Simulation summary

At the HSE06 on r2SCAN geometries level, an extra Sb atom in amorphous sp²-bonded BN (charge +2, Fermi level at mid-gap, mean over cells' lowest sites) (remark: not checked against measurements; the glass is a bond-switching model; the glass settled further in some cells) shows a solution energy (against a free Sb atom) of 0.00 eV.
According to RPBE on rescaled r2SCAN geometries, sulfur trapped by the titanium vacancy in tetragonal Ti₂N (dititanium nitride) (space group P4₂/mnm) (S next to 5 Ti and 4 N, including the vacancy's formation, S taken from S2 gas, removed Ti referred to the pure element) (remark: not checked against measurements) has a solution energy (without zero-point energy) of 1.85 eV and a solution energy (with zero-point energy from r2SCAN) of 1.89 eV.